Within PBEsol, AlInN2 (space group No. 156) (at p = 2 GPa) is found to have an atomic volume of 12.7 Å3/atom.
Within BLYP, HgZnAg8Sr2 (space group No. 187) is found to have a formation enthalpy of -0.24 eV atom⁻¹.